DFT results

- Sn₃ZnO₇ (space group P6₃, no. 173): DFT (r2SCAN) volume 11.9 Å³ per atom
- Cu₂NaSbSe₄ (space group I4̄2m, no. 121): r²SCAN+rVV10 volume 24.8 Å³ per atom
- Cs3Mg2ZnAs3 (space group C2/m): r²SCAN+rVV10 volume 29.2 Å³ per atom
- NaKS₄ (space group I4̄2d, no. 122): r²SCAN+rVV10 volume 24.6 Å³ per atom